hcp Ag by PET-OMat-S (machine-learned potential) -> lowest optical-branch frequency at the BZ center (negative for an imaginary mode) 67.80 cm^-1
HfRuNiZn in Pmmm by PET-OMat-S (machine-learned potential) -> lowest optical-branch frequency at the BZ center (negative for an imaginary mode) 130.3 cm^-1
Cd4ZnSeTe4 in I-4m2, -2.25% biaxial strain in the (001) plane, other dimensions held by HSE -> lowest optical-branch frequency at the BZ center (negative for an imaginary mode) 28.61 cm^-1
Ga2NP in P3m1, on the lattice of Ga2NAs by PET-OMat-S+D3(BJ) (machine-learned potential) -> lowest optical-branch frequency at the BZ center (negative for an imaginary mode) 67.96 cm^-1
Ag3PO4 in I-42m by r²SCAN -> lowest optical-branch frequency at the BZ center (negative for an imaginary mode) -33.60 cm^-1
chalcopyrite-type CuPN2, +2.4% uniaxial strain along [001] by r²SCAN -> lowest optical-branch frequency at the BZ center (negative for an imaginary mode) 116.9 cm^-1, c-axis lattice thermal conductivity at 300 K 17.56 W/m·K
Zn2CdO3 in Immm by r²SCAN -> lowest optical-branch frequency at the BZ center (negative for an imaginary mode) -96.65 cm^-1, mean high-frequency relative permittivity 5.198, orientationally averaged refractive index in the long-wavelength limit 2.280
ordered Zr0.5Ti0.5Te2 in P2/m, +2.4% biaxial strain in the (100) plane by r2SCAN+D3(BJ) -> lowest optical-branch frequency at the BZ center (negative for an imaginary mode) 74.53 cm^-1
TaNbMoPd in F-43m by GGA-PBEsol -> lowest optical-branch frequency at the BZ center (negative for an imaginary mode) 133.6 cm^-1
MoTlOCl4 in C2 by rVV10 -> lowest optical-branch frequency at the BZ center (negative for an imaginary mode) 32.55 cm^-1
Rh2ZnIn in P4/mmm by r²SCAN -> lowest optical-branch frequency at the BZ center (negative for an imaginary mode) 132.4 cm^-1
Ru4PtNi in Cmmm, on the lattice of Fe4PtNi by r²SCAN -> lowest optical-branch frequency at the BZ center (negative for an imaginary mode) 142.5 cm^-1
CdMg4S4Se in I-4m2, -1.5% biaxial strain in the (110) plane by r²SCAN -> lowest optical-branch frequency at the BZ center (negative for an imaginary mode) 53.03 cm^-1, mean high-frequency relative permittivity 4.164, orientationally averaged refractive index in the long-wavelength limit 2.041
Mg2SiO4 in P-3m1, -2.4% uniaxial strain along [1-100] by r²SCAN -> lowest optical-branch frequency at the BZ center (negative for an imaginary mode) 150.2 cm^-1, mean high-frequency relative permittivity 2.716, orientationally averaged refractive index in the long-wavelength limit 1.648; vs experiment: unstrained Mg2SiO4 (forsterite, Pnma): refractive index 1.66 (at 589 nm)
RbGaPH in P3m1 by GGA-PBEsol -> lowest optical-branch frequency at the BZ center (negative for an imaginary mode) 84.01 cm^-1, mean high-frequency relative permittivity 6.783, orientationally averaged refractive index in the long-wavelength limit 2.604
Ba2SnTe3 in P-3m1 by rev-vdW-DF2 -> lowest optical-branch frequency at the BZ center (negative for an imaginary mode) 38.45 cm^-1